Within GGA-PBEsol, K₂C₄N₄IBr [No. 12] (remark: doubtful: the cell and its end members may not have kept one structure) is found to have a ΔE_mix vs. C2/m KC₂N₂I and C2/m KC₂N₂Br of 0.800 meV atom⁻¹.